amorphous SiO2 with 4.1 OH/nm², reaction Ru(PhEt)(Et-chd) → Ru(PhEt)* + Et-chd (Ru(PhEt)(Et-chd) = (1-ethyl-1,4-cyclohexadiene)(ethylbenzene)ruthenium) at a full inhibitor layer of butylphosphonic acid (bound by BuPO3H2 + OH* → PC4H10O3* + H2O; 3.4 per nm²), less one molecule per cell,, 1.45 nm² cell, gas at 10 Pa / transition-state theory on optB88-vdW//r²SCAN+rVV10 (remark: not checked against measurements; from a constrained structure, not a true saddle; one patch of a glass that a learned potential made; the constraint may raise the top; the slab has a lower form; the true top may be higher; with estimated vibrations) / log10 k_fwd (k_fwd in s⁻¹, adsorbed reactant) at 250 °C: -17.2
InGaZnO4 in P2/m, Al on Zn's site next to N on O's site, Ga and Zn ordered in rows, charge +1, spin 1/2, on the O site with 2 Ga and 2 Zn at a mean 2.03 Å, about Cs symmetry, nucleus: In with 6 O at 2.15 to 2.23 Å, 3.19 Å from the atom with the most spin / DFT-HSE06 / quadrupolar coupling constant CQ of ¹¹⁵In: 130 MHz / electric field gradient asymmetry parameter: 0.24 / spin-up minus spin-down electron count in the atom's Voronoi cell: -0.002 electrons / local s-channel spin population (PAW-sphere projection): -0.001 electrons / net p-electron spin within the atom's projector augmented-wave sphere: -0.002 electrons
HNEt2 adsorbed on fluorinated monoclinic HfO2(-111), with 18.3 F per nm², coverage 0.76 per nm², intact / RPBE-D3//r²SCAN+rVV10 (remark: not checked against measurements; the surface is metastable, as it has a lower form; a bond of the surface opens) / adsorption energy, negative when adsorption is favourable: -1.03 eV